| formula | system | theory | remark | result |
|---|---|---|---|---|
| HfO2:Be (Pca2₁, 3.12% cation-site substitution, 1.56% of O sites vacant for charge balance) | uniform switching with polar-spacer interchange, (001) film, ε_biax = -2%, one quasirandom Hf31BeO63 cell | HSE06 on r2SCAN+rVV10 geometries | not checked against measurements | barrier height for polarization switching 56.9 meV per formula unit |
| HfO2:Sc (Pca2₁, 6.25% cation-site substitution, 1.56% of O sites vacant for charge balance) | film orientation (001), biaxial strain +2%, one Hf30Sc2O63 SQS, switching path: uniform, via Pbcm, oxygen through the cation planes | LDA | not checked against measurements | barrier height for polarization switching 157.6 meV per formula unit; energy of the polarization-reversed state with respect to the starting state, for a fixed dopant arrangement 2.0 meV per formula unit; ferroelectric polarization Ps along c, half of the total reversal 2P_s 67.8 μC cm⁻² |
| Ce-alloyed polar Pca2₁ ZrO2 with Ce on 6.25% of cation sites | uniform switching with polar-spacer interchange, (001) film, ε_biax = +2%, one quasirandom Zr30Ce2O64 cell | LDA | not checked against measurements | barrier height for polarization switching 34.5 meV per formula unit; energy of the polarization-reversed state with respect to the starting state, for a fixed dopant arrangement 0.0 meV per formula unit; ferroelectric polarization Ps along c, half of the total reversal 2P_s 47.4 μC cm⁻² |
| Hf0.5Zr0.5O2:Tm (Pca2₁, 12.5% cation-site substitution, 3.12% of O sites vacant for charge balance) | fully relaxed at zero stress, one Hf14Zr14Tm4O62 special quasirandom structure, uniform switching path that exchanges the polar and spacer layers | GGA-PBEsol | not checked against measurements | barrier height for polarization switching 38.8 meV per formula unit; energy of the polarization-reversed state with respect to the starting state, for a fixed dopant arrangement 38.1 meV per formula unit; ferroelectric polarization Ps along c, half of the total reversal 2P_s 40.7 μC cm⁻² |
| polar orthorhombic (Pca21) HfO2 with Gd on 12.5% of the cation sites and compensating vacancies on 3.12% of the O sites | (001) film at 0% biaxial strain, one quasi-random Hf28Gd4O62 cell, uniform polarization reversal with oxygen crossing the cation planes, through Pbcm | HSE06 on r2SCAN+rVV10 geometries | not checked against measurements | barrier height for polarization switching 201.9 meV per formula unit |
| Hf0.25Zr0.75O2:La (Pca2₁, 6.25% cation-site substitution, 1.56% of O sites vacant for charge balance) | zero stress, one Zr23Hf7La2O63 SQS supercell, coherent switching path through the t-phase | r²SCAN | not checked against measurements | barrier height for polarization switching 51.7 meV per formula unit; energy of the polarization-reversed state with respect to the starting state, for a fixed dopant arrangement 40.5 meV per formula unit; ferroelectric polarization Ps along c, half of the total reversal 2P_s 45.1 μC cm⁻² |
| wurtzite Al0.75Sc0.25N carrying Si on the cation sublattice at 2.08% site occupancy and C on the anion sublattice at 2.08% site occupancy | σ = 0, Al35Sc12SiCN47 SQS (one configuration), lowest path found for P reversal of 48 f.u., no constraint on the path | HSE06 on r2SCAN+rVV10 geometries | not checked against measurements | barrier height for polarization switching 74.4 meV per formula unit |
| Sc- and Cl-doped o-ZrO2 (Pca2₁), Sc on 3.12% of cation sites and Cl on 1.56% of anion sites | zero stress, one Zr31ScO63Cl SQS supercell, coherent switching path through the t-phase | r²SCAN | not checked against measurements | barrier height for polarization switching 51.8 meV per formula unit; energy of the polarization-reversed state with respect to the starting state, for a fixed dopant arrangement 9.2 meV per formula unit; ferroelectric polarization Ps along c, half of the total reversal 2P_s 50.8 μC cm⁻² |